1. 4H-silicon carbide (space group P6₃mc, hexagonal), V_C–Ti_Si pair, 4H polytype, charge -1, spin 1/2, on the hexagonal site of C and the quasi-cubic site of Si, about Cs symmetry, nucleus: C with 4 Si at 1.88 to 1.93 Å, 3.42 Å from the atom with the most spin, mean of 2 alike: r²SCAN on HSE06 geometries (remark: in a test radical the isotropic part was over 25% off the all-electron value) isotropic ¹³C hyperfine coupling constant 53.1 MHz, anisotropic ¹³C HFC A_aniso (A∥ = A_iso + 2A_aniso) 5.98 MHz
2. carbon (C) (space group Fd-3m, cubic), Cu_C center, charge -1, spin 1, about C2v symmetry, nucleus: C with 3 C at 1.50 Å and 1 Cu at 1.81 Å, 1.81 Å from the atom with the most spin, mean of 2 alike: DD-PBE0 on HSE06 geometries isotropic ¹³C hyperfine coupling constant 42.5 MHz, anisotropic ¹³C HFC A_aniso (A∥ = A_iso + 2A_aniso) 20.9 MHz, N↑ − N↓ in the atom's Voronoi cell 0.336 electrons